Simulation summary

With DFT-r2SCAN, we obtain for ordered ZnTe<sub>0.5</sub>Se<sub>0.5</sub> (I-42d) a maximum directional lattice thermal conductivity at room temperature from the Boltzmann transport equation with r2SCAN of 11.22 W/(m·K).
With r²SCAN with the coupling to phonons, we obtain for Sc<sub>3</sub>Zr<sub>3</sub>N<sub>4</sub> (C2/m) a Sommerfeld coefficient γ (r2SCAN, SOC-corrected where applicable) of 17.29 mJ/(mol K²).